Calculated properties

- rhombohedral chromium aluminum carbide (CrAlC) (R-3m): LDA density of states within about 0.2 eV of the Fermi level 0.809 states/eV per atom
- tetragonal lead aluminum hafnium oxide (PbAl2HfO6) (P4/mmm): GGA-PBEsol calculated smallest direct gap 2.982 eV
- CoZn3Cr8O16 (C222): PBE+U lattice constant a 8.441 Å, lattice constant b 8.487 Å, lattice constant c 8.489 Å
- LiInAsCl (R3m): GGA-PBEsol electron effective mass 0.09 electron masses
- inverse spinel MgGa2O4 (Imma), uniaxial strain ε = -0.8% along [010]: r²SCAN longest distance from Ga to its first shell of neighbours 2.008 Å, mean transverse strain 0.214 %
- orthorhombic AgCuAs2S2 (Pmn2_1): GGA-PBE volume 21.9 Å³ per atom
- orthorhombic strontium bismuth tantalum oxide (Sr2BiTaO6) (Pmm2), pressure: 4 GPa: PET-OMat-S (machine-learned potential) volume 16.4 Å³ per atom
- rhombohedral ordered In0.5Ga0.5Se (R3m): PBE+D3(BJ) lowest optical phonon at the zone centre (negative if imaginary) 48.13 cm⁻¹
- BeSc2P2Se (P-6m2): GGA-PBE lattice constant a 3.945 Å, lattice constant c 9.988 Å, density 2.958 g/cm³, mean distance to the nearest neighbour 2.336 Å
- tetragonal sodium iridium silicide (NaIrSi3) (I4mm): GGA-PBEsol volume 16.7 Å³ per atom
- hexagonal niobium phosphide (NbP) (P6_3/mmc), relaxed from the NiAs structure type: GGA-PBEsol formation energy -1.06 eV per atom
- cubic ordered Sc0.25Ga0.75N (Pm-3m), +0.5% isotropic strain within the (110) plane: GGA-PBEsol density 6.395 g/cm³, mean distance to the nearest neighbour 2.157 Å, shortest distance from Sc to its first shell of neighbours 2.157 Å, longest distance from Sc to its first shell of neighbours 2.165 Å, strain normal to the (110) plane -0.262 %